Compound  Symmetry  Functional  Remark  Result
Ga3AlPSb3  Cm  mBEEF  -  m_h* (harmonic average over directions) 0.112 m₀
InAl₂GaAs₂PSb  Pm  DFT-r2SCAN  -  m_h* (harmonic average over directions) 0.187 m₀; highest zone-center phonon frequency of the computed cell 408.0 cm⁻¹; enthalpy of mixing ΔH_mix from the Pm end members GaAl₃As₂PSb and GaIn₃As₂PSb 0.455 meV atom⁻¹
Sc2YAl3N6  P3m1  DFT-PBEsol  doubtful: the gap is so narrow that the bands may be inverted  m_h* (harmonic average over directions) 0.437 m₀
ordered WS₁.₅Te₀.₅  Pm  optB88-vdW  -  m_h* (harmonic average over directions) 0.907 m₀